Computed values

With r²SCAN+D3(BJ), we obtain for a Ca₂CdO₃(0 0 1) slab (Immm, No. 71) (5.0 Å thick layer) a surface energy of 1.97 J/m².